When ordered Hf1.5Ti0.5NbN3 in C2/m is calculated with r²SCAN, the theoretical band-gap energy is 0.00 eV.

When TaSi5Ge6 in P-4m2 (at 6 GPa) is calculated with GFN1-xTB (tight binding), the atomic volume is 21.4 A^3/atom.